According to rev-vdW-DF2, adsorbed CH$_3$C(CH)CH$_3$ on Si-terminated Mo$_5$Si$_3$(110) has a d$_{min}$(C–Si), adsorbate C to surface Si of 1.85 angstrom, a d$_{min}$(C–Mo), adsorbate C to surface Mo of 2.33 angstrom and a C–C bond length in the adsorbate of 1.53 angstrom. At the rev-vdW-DF2 level, CH3 adsorbed on Si-terminated NiSi2(111) precovered with 3.5 CH3 per nm² (surface cell area 1.15 nm²) shows a d$_{min}$(C–Si), adsorbate C to surface Si of 1.90 angstrom and an intramolecular C–H bond length of the adsorbed species of 1.10 angstrom. At the rev-vdW-DF2 level, CH$_3$CH(CH$_2$)NC(CH$_3$)NCH(CH$_3$)CH$_3$ adsorbed on (100)-oriented CoSi with Co/Si termination after predeposition of 15.4 Si atoms/nm² (surface cell area 1.56 nm²) (remark: the surface itself rearranges; the layer rearranges into a lower form than its reference; an adsorbed state may be short-lived; the layer is metastable) shows a d$_{min}$(C–Si), adsorbate C to surface Si of 1.92 angstrom, a d$_{min}$(N–Si), adsorbate N to surface Si of 1.87 angstrom, a longest C–C bond in the adsorbed species of 1.55 angstrom and a longest C–N bond in the adsorbed species of 1.49 angstrom. According to rev-vdW-DF2, Co(acac)3 adsorbed on Si-terminated CoSi2(111) precovered with 16.1 Si per nm² (1.49 nm² cell, acac: acetylacetonate) has a d$_{min}$(C–Si), adsorbate C to surface Si of 2.02 angstrom, a d$_{min}$(O–Si), adsorbate O to surface Si of 1.68 angstrom, a longest C–C bond in the adsorbed species of 1.54 angstrom, a longest Co–O bond in the adsorbed species of 2.15 angstrom and a longest C–O bond in the adsorbed species of 1.46 angstrom.